First-principles data

Formula  System  Theory  Remark  Result
arsenic dangling bond with two Ga back-bond neighbors near the interface between Al2O3 and As-terminated GaAs(001)  0.7 Å into the GaAs from interface 1, the upper As-terminated (001) face of GaAs against Al2O3  HSE06  one site in one model; a metastable level; this method failed its lab check on Si and SiC  +1/0 trap level above the GaAs valence band edge 1.06 eV; CTL (+1/0) depth below the GaAs CBM 0.19 eV; (+1/0) charge transition level above the VBM of amorphous Al2O3 5.04 eV; trap level (+1/0) below E_C of a-Al2O3 0.40 eV; 0/-1 trap level above the GaAs valence band edge 0.67 eV; CTL (0/-1) depth below the GaAs CBM 0.58 eV
As dangling bond (backed by three Ga) near the interface of HfO2 on GaAs(110)  1.1 Å into the GaAs from interface 2, the lower (110) face of GaAs against HfO2  r2SCAN  one site in one model; one charge is only metastable; the same calculation in HSE06 failed its lab check on Si and SiC  +1/0 trap level above the GaAs valence band edge -0.87 eV; 0/-1 trap level above the GaAs valence band edge -0.07 eV